DFT results

Calculations on TiMoN2 in P-3m1 with r²SCAN yield an average Fermi velocity of 4.036 10⁵ m/s. Calculations on CsCl-type IrAl with LDA yield an average Fermi velocity of 4.434 10⁵ m/s.